Calculated properties

Q: What does HSE06 on r²SCAN geometries give for an O atom (bonded to 1 In, 2 Ga and 1 Zn; 2.80 Å from the defect) at an O vacancy holding one H (charge +1; as H on metal; the missing O was bonded to 2 Ga and 1 Zn; nearest metals Ga at 1.8 Å, Zn at 2.0 Å, Ga at 2.8 Å, In at 2.9 Å and In at 3.4 Å) in InGaZnO$_{4}$ with an amorphous structure (remark: such values missed their lab check; a learned potential made the glass; includes a lasting rearrangement of the glass)?
A: The ¹⁷O NMR quadrupolar coupling parameter C_Q is 2.82 MHz.